DFT results

- Hg3TeSe2 [Cmc21]: r2SCAN0 calculated band gap 0.50 eV